Within r²SCAN+rVV10, the band of the symmetric C-H stretch of CH3 bonded to Ga (2 modes per cell) at the reacting site after the step GaMe3 → GaMe2* + Me* on clean Ir(111) surface (supercell cross-section 1.0 nm²) (remark: not checked against measurements; the product may have lower forms) is found to have an integrated IR absorption intensity per cell, polarised along the surface normal of 8.3 km/mol.